First-principles data

the (100) NiPtRhW surface [I-4m2] (9.5 Å thick film) was studied in HSE06 hybrid DFT, where its computed bandgap energy equals 0.00 eV. Within DFT (PBEsol), an Ag<sub>Rh</sub> center (next to 2 Rh and 6 Sn) in Rh<sub>3</sub>Sn<sub>4</sub> [R-3m] (1 of 12 replaced) is found to have an average DOS within approximately ±0.4 eV of the Fermi level of 0.415 states/eV per atom. Au<sub>2</sub>BaS<sub>4</sub>Sn [I222] was studied in evGW0@r2SCAN, where its computed bandgap energy equals 2.22 eV. A neutral C interstitial in TiHf4NbC6 [P3m1] (48-atom cell) was studied in HSE06 hybrid DFT, where its average DOS within approximately ±0.4 eV of the Fermi level equals 0.160 states/eV per atom. A sheet of WMoTe4 [Cmm2] (1 layer) was studied in rev-vdW-DF2, where its hole effective mass (harmonic mean over directions) equals 0.518 mₑ. A W<sub>Nb</sub> center (next to 3 C and 3 N) in CN<sub>4</sub>Nb<sub>2</sub>Zr<sub>3</sub> [Cm] (1 of 6 replaced) was studied in r2SCAN meta-GGA, where its substitution energy E<sub>sub</sub> equals 1.87 eV. Within r2SCAN meta-GGA, an Y<sub>Hf</sub> center (12-fold site) in Hf<sub>5</sub>Te<sub>4</sub> [I4/m] (doped with 20% yttrium) is found to have an average DOS within approximately ±0.4 eV of the Fermi level of 0.678 states/eV per atom. Within TM, Hf<sub>4</sub>STe<sub>7</sub> [P3m1] (remark: doubtful: it includes the strain energy of another functional's geometry) is found to have a formation energy per atom of -0.95 eV per atom. the (11-20) BeS<sub>5</sub>Zn<sub>4</sub> surface [R3m] (7.4 Å thick film) was studied in HSE06 hybrid DFT, where its electron affinity (EA) equals 3.00 eV. Sc4InSnC2 [P-6m2] was studied in SevenNet-0 (machine-learned potential), where its formation energy per atom equals -0.68 eV per atom. γ2-Al<sub>8</sub>Mn<sub>5</sub> [R3m] was studied in r2SCAN meta-GGA, where its average DOS within approximately ±0.4 eV of the Fermi level equals 0.479 states/eV per atom, its spin polarization near the Fermi level equals -24.87 % and its maximum spin magnetic moment on a single atom equals 3.378 Bohr magnetons. A thin (110)-oriented layer of Co<sub>2</sub>Fe<sub>3</sub>Mn<sub>2</sub> (thickness t ≈ 11 Å (ordered-cell indices), Pd substitution at the outermost Co sites) was studied in r2SCAN meta-GGA, where its magnetic moment equals 2.59 μB/atom. C<sub>8</sub>Si<sub>5</sub>Ti<sub>3</sub> [R3m] was studied in r2SCAN meta-GGA, where its formation energy per atom equals -0.28 eV per atom. Within DFT-LDA, AgAuH<sub>6</sub>Rb<sub>2</sub> [I4/mmm] (remark: doubtful) is found to have an effective mass of electrons of 0.88 mₑ. Within r2SCAN meta-GGA, the (11-20) AuRbTe surface [P6<sub>3</sub>/mmc] (9.4 Å thick film) is found to have a computed lowest direct bandgap of 2.096 eV. the (11-20) Li<sub>2</sub>N<sub>2</sub>U surface [P-3m1] (3.4 Å thick film) was studied in PBEsol+D4, where its WF equals 2.55 eV. A P<sub>Se</sub> center in CdMgSe<sub>4</sub>Zn<sub>2</sub> [I-42m] (1 of 16 replaced) was studied in MVS, where its computed width of the largest electronic gap close to E<sub>F</sub> equals 2.529 eV and its computed E<sub>gap</sub> (HOMO-LUMO) equals 0.000 eV. Within r2SCAN meta-GGA, the (11-20) CoCu<sub>2</sub>Ni<sub>3</sub> surface [P3m1] (6.2 Å thick film) is found to have a mean nearest-neighbour (NN) spacing of 2.385 Å, a geometric slab thickness excluding atomic radii of 4.942 Å and a minimum interatomic distance of 2.323 Å. Within HSE06 hybrid DFT, a neutral Ca-on-Ba antisite in BaCaIrGa [R3m] (28-atom cell) is found to have an average DOS within approximately ±0.4 eV of the Fermi level of 0.645 states/eV per atom. Within mBEEF, Sc2Pd2Pb [P4/mbm] is found to have an average DOS within approximately ±0.4 eV of the Fermi level of 0.523 states/eV per atom. A V<sub>Ni</sub><sup>0</sup> center in FeNi<sub>4</sub>Pt<sub>4</sub> [I4/mmm] (27-atom supercell) was studied in DFT (PBEsol), where its average DOS within approximately ±0.4 eV of the Fermi level equals 1.135 states/eV per atom, its spin polarization near the Fermi level equals -21.85 %, its cell spin magnetic moment equals 19.76 Bohr magnetons and its maximum spin magnetic moment on a single atom equals 3.042 Bohr magnetons. In<sub>3</sub>Ni [P4<sub>2</sub>/mnm] was studied in r2SCAN meta-GGA (remark: without LO-TO splitting), where its highest phonon wavenumber at q = 0 (without LO–TO splitting) equals 226 cm^-1. Within r2SCAN meta-GGA, PdSiTi [P-62m] is found to have an average DOS within approximately ±0.4 eV of the Fermi level of 0.575 states/eV per atom. Within r2SCAN meta-GGA, IrNpSn [P-62m] (remark: doubtful: the cell isn't fully relaxed) is found to have an average DOS within approximately ±0.4 eV of the Fermi level of 0.835 states/eV per atom, a spin polarization near the Fermi level of 54.14 % and a maximum spin magnetic moment on a single atom of 3.636 Bohr magnetons.